Calculated properties

wurtzite ZnO, Rh atom occupying a Zn lattice site (Rh_Zn), lowest-energy configuration for each charge state
functional: DFT (r2SCAN)
remark: not checked against measurements
(+1/0) CTL above the VBM: 0.60 eV
pressure coefficient of ε(+1/0) − EV: -19 meV/GPa
pressure dependence of the (+1/0) level depth below EC, d(EC − ET)/dP: 29 meV/GPa

ordered Hf0.5Zr0.5O2 [Pc], Sc-La pair (Sc_Hf–La_Zr), ordered alloy, lowest-energy configuration for each charge state
functional: hybrid DFT (HSE06)
remark: the pair may not be bound; its two charges lie on unlike sites or axes; not checked against measurements
(0/-2) CTL above the VBM: 1.29 eV
pressure coefficient of ε(0/-2) − EV: 5 meV/GPa
pressure dependence of the (0/-2) level depth below EC, d(EC − ET)/dP: 6 meV/GPa

zinc-blende AlP, vanadium atom occupying an Al lattice site
functional: DD-RSH-CAM
remark: less sure for a partly filled d or f shell; this method missed its lab check
(0/-1) CTL above the VBM: 2.04 eV
(0/-1) CTL below the CBM: 0.45 eV

ordered Mg0.5Zn0.5Se [P-4m2], Re atom occupying a Zn lattice site (Re_Zn), ordered phase of the alloy
functional: r2SCAN+rVV10 with HSE06 band edges + a polaron self-interaction correction
remark: spin-orbit coupling matters here, and is left out; less sure for a partly filled d or f shell; the host's gap may be too narrow
(+1/0) CTL above the VBM: 1.96 eV
(+1/0) CTL below the CBM: 0.98 eV

monoclinic ZrO2 [P21/c], vacancy-Nb pair (V_O–Nb_Zr), lowest-energy configuration for each charge state
functional: DFT (r2SCAN)
remark: its two charges lie on unlike sites or axes; not checked against measurements
(+1/0) CTL above the VBM: 3.25 eV
pressure coefficient of ε(+1/0) − EV: 15 meV/GPa
pressure dependence of the (+1/0) level depth below EC, d(EC − ET)/dP: -14 meV/GPa

alpha-quartz SiO2 [P3221], Na-Al pair (Na_i–Al_Si), lowest-energy configuration for each charge state
functional: hybrid DFT (HSE06)
remark: not checked against measurements
(+1/0) CTL above the VBM: 0.45 eV
pressure coefficient of ε(+1/0) − EV: 5 meV/GPa
pressure dependence of the (+1/0) level depth below EC, d(EC − ET)/dP: 100 meV/GPa

ordered AlSb0.5As0.5 [P-4m2], Si interstitial (Si_i), ordered phase of the alloy
functional: DD-RSH-CAM
remark: a lower state may be missing; spin-orbit coupling matters here, and is left out; this method missed its lab check
(+2/0) CTL above the VBM: 0.97 eV
(+2/0) CTL below the CBM: 0.45 eV

Mg-atom interstitial in amorphous SiCN:H film material with hydrogen concentration of 21 at.%, mean over the most stable site of each cell
functional: HSE06 on r2SCAN geometries
remark: not checked against measurements; the glass is a bond-switching model; the guest binds to a flaw of the glass in some cells; a charge between them is left out, as it didn't stay on the guest
(+2/0) CTL above the VBM: 1.66 eV

β-Si3N4 [P63/m], H-vacancy pair (H_i–V_N), N site with Si coordination number 3 and average bond distance 1.74 Å, supercell moment 0 μB for charge 0, 1 μB for charge -1, metastable atomic arrangement for charge 0
functional: DD-r2SCAN
remark: one charge is never the lowest (negative U)
(0/-1) CTL above the VBM: 4.46 eV
(0/-1) CTL below the CBM: 2.49 eV

excess Mn atom dissolved in porous OSG (SiCOH) at two methyl groups per three Si, mean over the most stable site of each cell
functional: DFT (r2SCAN)
remark: not checked against measurements; the glass is a bond-switching model
(+2/+1) CTL above the VBM: 2.58 eV
(+1/0) CTL above the VBM: 3.13 eV

interstitial Be impurity in carbon-doped silicon oxide (SiCOH) with 2 CH3 per 3 Si, mean over the most stable site of each cell
functional: DFT (r2SCAN)
remark: not checked against measurements; the glass is a bond-switching model
(+2/0) CTL above the VBM: 2.73 eV

orthorhombic Sb2S3, B interstitial (B_i)
functional: DD-RSH-CAM
remark: a lower state may be missing; this method missed its lab check
(+3/+1) CTL above the VBM: 0.85 eV
(+3/+1) CTL below the CBM: 0.97 eV
(+1/-1) CTL above the VBM: 1.49 eV
(+1/-1) CTL below the CBM: 0.32 eV